At the PET-OMat-S (machine-learned potential) level, Pb3ZnS4 [R-3m] shows a lowest Γ-point phonon frequency excluding acoustic modes (imaginary reported as negative) of -49.39 cm⁻¹. At the PBE level, monoclinic O8SiSn3 [#12] (at the lattice parameters of Ge3SiO8) shows a lowest Γ-point phonon frequency excluding acoustic modes (imaginary reported as negative) of 116.1 cm⁻¹, an ε∞ (isotropic average) of 3.868 and a directionally averaged long-wavelength refractive index of 1.967. At the SevenNet-l3i5 (machine-learned potential) level, Zr4HfN5 [R-3m] shows a lowest Γ-point phonon frequency excluding acoustic modes (imaginary reported as negative) of 82.06 cm⁻¹. At the PET-MAD-S 1.6 (machine-learned potential) level, GeSnO4 [P21/c] (+1.6% biaxial strain in the (001) plane) shows a lowest Γ-point phonon frequency excluding acoustic modes (imaginary reported as negative) of 138.8 cm⁻¹. At the PBE level, hexagonal AlSn [#194] (at the lattice parameters of GaSn) shows a lowest Γ-point phonon frequency excluding acoustic modes (imaginary reported as negative) of 87.01 cm⁻¹. At the MACE-MPA-0+D3(BJ) (machine-learned potential) level, monoclinic GaN6Sc3Y2 [#8] shows a lowest Γ-point phonon frequency excluding acoustic modes (imaginary reported as negative) of 98.61 cm⁻¹. At the SCAN level, trigonal Se [#152] (remark: doubtful: it relaxed to a cell whose proportions differ from the given one's by over 8%) shows a lowest Γ-point phonon frequency excluding acoustic modes (imaginary reported as negative) of 99.62 cm⁻¹. At the rigid-ion Morse (force field) level, orthorhombic O4SiTi [#65] ((010) plane strained biaxially by -0.75%) shows a lowest Γ-point phonon frequency excluding acoustic modes (imaginary reported as negative) of 91.14 cm⁻¹.